First-principles data

formula & functional & remark & result \\
\hline
C-doped h-BN with C replacing B at (0,0) and (1,2) and N at (1,1) and (1,2) & ΔSCF with r2SCAN & - & triplet above the ground state 1.29 eV \\
4H polytype of SiC containing 10^18.25 Al dopant atoms/cm³ after 1300 °C growth in a 10^−1 bar hydrogen ambient with anion share 1 followed by annealing at 1200 °C & HSE06 defect energies in mass action & hydrogen from H2 or its compound with the anion, whichever gives it the lower chemical potential; in holes, at the solubility limit & log10 of the doping limit per cm³ 17.67 \\